At the transition-state theory on ωB97M-V//r2SCAN+rVV10 level, the reaction SiH4(g) + H* → SiH3* + H2(g) (exchange with a surface group; the two bonds swap partners) at a surface Ge atom next to Ge on Si(001) surface with a 2×1 surface unit cell and H termination (2.36 nm² cell) (remark: not checked against measurements) shows a log10 r (r in s⁻¹ per free site), from the gas phase at 1 Torr and 400 °C of -15.0, a log10 r (r in s⁻¹ per free site), from the gas phase at 1 Torr and 600 °C of -10.7, a log10 r (r in s⁻¹ per free site), from the gas phase at 1 Torr and 800 °C of -7.9, a log10 r (r in s⁻¹ per free site), from the gas phase at 1 Torr and 1000 °C of -6.0 and a log10 k_ads→TS (k in s⁻¹) at 400 °C of -7.9.
At the LAK on r2SCAN geometries level, an O atom (bonded to 1 In and 2 Ga; 2.74 Å from the defect) at an O vacancy holding two H (charge 0; as two H on metals; the missing O was bonded to 2 In, 1 Ga and 1 Zn; nearest metals Ga at 1.8 Å, In at 2.2 Å, In at 2.3 Å, Zn at 2.3 Å and In at 3.6 Å) in a-InGaZnO4 model prepared by cooling at 270 K/ps (remark: such values missed their lab check; a learned potential made the glass) shows a ¹⁷O quadrupolar coupling constant C_Q of 4.10 MHz.
At the LAK on r2SCAN geometries level, a Ga atom (bonded to 4 O; to 5 O without the defect; 2.98 Å from the defect) at interstitial H (charge -1; as H on metal; nearest metals Ga at 1.7 Å, In at 2.0 Å, In at 2.7 Å, Ga at 3.0 Å and In at 3.6 Å) in non-crystalline In-Ga oxide of metal composition In:Ga = 1:1 (remark: such values missed their lab check; a learned potential made the glass; usually not the lowest form at this charge) shows a nuclear quadrupole coupling constant C_Q of ⁷¹Ga of -14.1 MHz.
According to r2SCAN with a full core hole, an O atom (neighbours Ga at 1.82 Å (which has 5 O), Zn at 1.87 Å (4 O), Zn at 1.95 Å (5 O)) in amorphous indium gallium zinc oxide with an atomic ratio of In:Ga:Zn = 2:1:2 (defect-free, quenched sample 2, 1 eV broadening, energy scale calibrated to ZnO's measured peak) (remark: not checked against measurements; a learned potential made the glass) has a cross section at the 1st of 4 maxima in the O K-edge NEXAFS spectrum of 1.03 Mb, a X-ray absorption cross-section σ at the 2nd of 4 O K-edge peaks of 1.06 Mb, a σ_peak (O K-edge XAS, peak 3 of 4) of 0.52 Mb and a photoabsorption cross-section σ at O K-edge peak 4 of 4 of 0.46 Mb.
According to PBE0-D3(BJ), the gas-phase reaction NiCl2(PH3) → NiCl2 + PH3 (remark: this method missed its lab check; a ground state's spin is unsure) has a DH_298 (bond dissociation enthalpy) of 84.3 kJ/mol and an entropy of reaction, ΔS_rxn (T = 298 K, P = 1 bar) of 110 J/(mol K).
According to PBE0-D3(BJ) on r2SCAN+rVV10 geometries, the reaction Si-O + NH3 → Si-NH2 + H-O of one molecule with one Si-O bond in H-free a-SiO_xC_y with 9 at.% C (cell composition Si42C10O64) (at one 1.67 Å bond picked for a low transition state, with the attacked Si bonded to 4 O, and the leaving O to 2 Si at an angle of 158° to the bond) (remark: not checked against measurements; the glass is a bond-switching model; other bonds change too) has an initial-state energy (molecule next to the bond) referenced to the free gas and the bare glass of -1.14 eV.
According to r2SCAN+rVV10, the reaction O-HfCl3* + H2O + H2O → O-HfCl2(OH)* + HCl + H2O (co-reactant's ligand exchange; following O-H* + HfCl4 → O-HfCl3* + HCl; the grafted Hf is bonded to one O and one OH of the surface) on α-cristobalite SiO2(101) with 4.9 single silanols per nm² (1.63 nm² cell) has a length of the newly formed Hf-O bond in the product of 1.98 Å.
At the optB88-vdW//rev-vdW-DF2 level, the bimolecular surface step from Al(CH3CH(CH2)CH3)2* + Ta(CH3)3Cl2* to Al(CH3CH(CH2)CH3)2Cl* + Ta(CH3)3Cl* on Al3Ta(110) terminated by Al atoms (remark: this method puts whole depositions too far uphill; an adsorbed state has a lower form, perhaps behind a barrier; a pose with a barely broken bond is lower) shows a reaction energy with each species adsorbed separately of -2.00 eV.
According to PBEsol + Boltzmann transport with a constant mean free path, L12 ScPd3 [Pm-3m] (r2SCAN structure) (remark: the same calculation in r2SCAN missed its lab check) has a Hall carrier concentration nH at 295 K (from the magnitude of the mean RH) of 2.35 ×10²² cm⁻³ and a Hall mobility at 295 K divided by the mean free path in nm of 2.33 cm²/(V s).
According to harmonic transition-state theory on optB88-vdW//rev-vdW-DF2, CH3CHCH3* → CH3CCH3* + H* on the Si-terminated tetragonal WSi2(112) surface (remark: the same calculation in rev-vdW-DF2 missed its lab check on barriers; the barrier may be too low, as DFT didn't follow the whole path) has a lg(k_fwd/s⁻¹) at 200 °C of -3.9, a lg(k_fwd/s⁻¹) at 300 °C of -1.0, a lg(k_fwd/s⁻¹) at 400 °C of 0.9 and a common logarithm of the rate constant of the back reaction in s⁻¹ per site, at 300 °C and unit coverages of 3.8.
According to r2SCAN molecular dynamics, one impact of a neutral 25 eV He atom on clean (100) surface of tungsten (incident along the normal, on a line that passes 1.36 Å from W at the top and 1.23 Å from W 1.5 Å below the top, slab at 0 K, at the moment of the greatest force on the projectile) (remark: one trajectory, not a mean) has a force on the bombarding species of 52.2 eV/Å, a distance between the projectile and the nearest W atom of 1.12 Å and an instantaneous projectile kinetic energy of 8.16 eV.
According to r2SCAN+rVV10, AlMe3 adsorbed on bare Ti(0001) (coverage 0.84 per nm², intact) (remark: this method missed its lab check; the slab's magnetism is unchecked; the slab's magnetism is probably much exaggerated; counts from the monomer, though the vapour can be largely dimers; at best metastable, as a reacted form is lower in r2SCAN+rVV10) has an E_slab+ads − E_slab − E_ads,free of -2.37 eV.
According to ωB97X-D3(BJ), gaseous Al(vinyl)⁺ (doublet, cation of: vinylaluminium) has a r(Al-C) (center to ligand) of 1.941 Å.
At the HSE06 hybrid DFT level, the As-As pair (As(Si)–As(Si)) in diamond cubic elemental silicon (in its lowest form at each charge) (remark: the pair may not be bound) shows an elastic dipole P at charge +2, Fermi level at the valence band maximum, with Pij = P δij (positive for expansion of the host) of 3.4 eV.
According to HSE06 hybrid DFT, a Zn interstitial defect (Zn(i)) in orthorhombic hafnium zirconate [Cmmm] (remark: a lower state may be missing; a less sure level; a charge may not be stable; the host's gap may be too narrow; this method missed its lab check) has a (+1/+2) charge transition level above the VBM of 5.09 eV, a (+1/+2) charge transition level below the CBM of 0.23 eV, a (0/+1) charge transition level above the VBM of 5.13 eV and a (0/+1) charge transition level below the CBM of 0.19 eV.
According to HISS + transition-state theory with r2SCAN prefactors, oxygen vacancy in amorphous indium–gallium–zinc oxide (In:Ga:Zn atomic ratio 1:3:2) (168-atom sample no. 1) (remark: a learned potential made the glass; not checked against measurements; corrected for the glass's own relaxation) has a diffusion activation energy of the defect (charge state +2, 100–400 °C) of 1.82 eV and an Arrhenius pre-exponential of the diffusivity as log10(D0 in cm²/s), q = +2, T = 100–400 °C of -1.4.
According to PBE0-D3(BJ)/SMD//B3LYP-D4 with no outer waters, [MnF(H2O)5]²⁺ + F⁻ = [MnF2(H2O)4]⁺ + H2O in aqueous solution (remark: the same calculation in ωB97M-V/SMD missed its lab check; the method's mean absolute error on like measurements is 8.8 log units) has a log10 of the complex formation constant at 25 °C of 25.1.
According to HSE06 on r2SCAN geometries, W migration by the vacancy mechanism in IrO2 [P42/mnm] (on Ir's site, paired with a vacancy of Ir) (remark: not checked against measurements; a lower path may be missing; a hybrid on so coarse a k-mesh is unreliable in a metal; activation energies built on it missed their lab check) has an Em along [001] of 1.81 eV.
According to scalar-relativistic PBE0, an isolated pair of neutral Si and Sr atoms (lowest electronic state found, relative to the separate atoms) (remark: not checked against measurements) has an E_int at R = 1.1 Å of 77.38 eV, an E_int at R = 1.2 Å of 51.71 eV, an E_int at R = 1.3 Å of 34.47 eV, an E_int at R = 1.4 Å of 23.03 eV, an E_int at R = 1.5 Å of 15.47 eV and an E_int at R = 1.6 Å of 10.44 eV.
At the r2SCAN+rVV10 level, Hf0.5Zr0.5O2 (polar orthorhombic Pca2₁) doped with La on 6.25% of the cation sublattice and charge-balanced by vacancies on 1.56% of O sites ((111) film at +3% biaxial strain, one quasi-random Hf15Zr15La2O63 cell, uniform polarization reversal with oxygen crossing the cation planes, through Pbcm) (remark: this method missed its lab check; real films switch at far lower fields) shows an Ec (intrinsic, max. path slope, forward) of 17.9 MV/cm and a backward intrinsic coercive field (maximum-slope estimate from the switching path) of 16.3 MV/cm.
According to r2SCAN+rVV10 with HSE06 band edges + a hydrogenic model with r2SCAN's band mass, As incorporated on the Te sublattice (As(Te)) in cubic zinc telluride (remark: spin-orbit coupling matters here, and is left out; this method missed its lab check) has a (−1/0) charge transition level above the VBM of 0.07 eV and a (−1/0) charge transition level below the CBM of 2.25 eV. In experiments on ZnTe (F-43m), the defect level above the valence band is 79 meV (for As, acceptor).
According to TASK, an a-Y2O3/a-SiO2 stack (interface 1) (remark: one small model of the interface; the same calculation in HSE06 missed its lab check) has a ΔEV, EV(a-Y2O3) − EV(a-SiO2) of 1.49 eV and a height of the amorphous SiO2 conduction band edge above that of amorphous Y2O3 of 1.48 eV.
At the HSE06 hybrid DFT level, Cl on P's site in zinc-blende AlP [F-43m] (charge +2) shows a radial distance R of the 4 nearest Al atoms from Cl of 2.64 Å and a Cl–Al bond-stretching force constant (4 nearest Al neighbours) of -0.6 eV/Å².
According to PBEsol on r2SCAN geometries, antimony on a silicon site at a coherent twin boundary (CTB) on (111) in cubic carborundum [F-43m] (a rotation twin, charge +1) (remark: not checked against measurements) has a dopant segregation energy at the site closest to the fault plane, taken from the side of the polar fault with the lower dopant energy, negative values meaning segregation is favored of 0.083 eV and a minimum segregation energy over sites near the planar fault, for the side of the polar fault on which the defect has the lower energy, negative if bound to the fault of 0.000 eV.